CdSiF6 in R-3, -1% biaxial strain in the (10-10) plane
functional: HSE06
unit-cell parameter c: 13.44 Å
crystallographic density D<sub>x</sub>: 3.996 g/cm^3
average nearest-neighbor distance: 1.758 Å
shortest F–X distance (X in the first shell): 1.689 Å
longest F–neighbour distance in the first coordination sphere: 1.690 Å
ε<sub>⊥</sub> (normal to the (10-10) plane): 0.543 %

Y<sub>6</sub>BiO<sub>12</sub> in #148, -1.5% equibiaxial strain in (11-20)
functional: r²SCAN
unit-cell parameter c: 9.201 Å
crystallographic density D<sub>x</sub>: 5.955 g/cm^3
average nearest-neighbor distance: 2.169 Å
shortest O–X distance (X in the first shell): 2.082 Å
longest O–neighbour distance in the first coordination sphere: 2.353 Å
ε<sub>⊥</sub> (normal to the (11-20) plane): 1.393 %

Zr<sub>4</sub>GeSi in #97, -3% equibiaxial strain in (100)
functional: r²SCAN
unit-cell parameter c: 5.193 Å
crystallographic density D<sub>x</sub>: 6.815 g/cm^3
average nearest-neighbor distance: 2.728 Å
shortest Si–X distance (X in the first shell): 2.597 Å
longest Si–neighbour distance in the first coordination sphere: 2.833 Å
ε<sub>⊥</sub> (normal to the (100) plane): 1.903 %

K<sub>2</sub>LiAs in #160
functional: PBEsol
remark: doubtful
unit-cell parameter c: 17.73 Å

CsKAsF<sub>6</sub> in #156
functional: PBEsol
remark: doubtful
unit-cell parameter c: 5.333 Å

SrZnOTe in #186, -1.5% equibiaxial strain in (10-10)
functional: r²SCAN
unit-cell parameter c: 12.19 Å
crystallographic density D<sub>x</sub>: 5.354 g/cm^3
average nearest-neighbor distance: 2.221 Å
shortest Sr–X distance (X in the first shell): 2.469 Å
longest Sr–neighbour distance in the first coordination sphere: 2.486 Å
ε<sub>⊥</sub> (normal to the (10-10) plane): 1.075 %

RbCrS<sub>2</sub> in #160, +2% equibiaxial strain in (10-10)
functional: HSE06
unit-cell parameter c: 22.76 Å
crystallographic density D<sub>x</sub>: 3.760 g/cm^3
average nearest-neighbor distance: 2.660 Å
shortest S–X distance (X in the first shell): 2.453 Å
longest S–neighbour distance in the first coordination sphere: 2.484 Å
ε<sub>⊥</sub> (normal to the (10-10) plane): -1.055 %

GeSiC2 in P-6m2, -0.5% uniaxial strain along [11-20]
functional: r2SCAN+D3(BJ)
unit-cell parameter c: 6.990 Å
crystallographic density D<sub>x</sub>: 3.468 g/cm^3
average nearest-neighbor distance: 1.813 Å
shortest Si–X distance (X in the first shell): 1.812 Å
longest Si–neighbour distance in the first coordination sphere: 1.816 Å
strain averaged over the two transverse directions: 0.104 %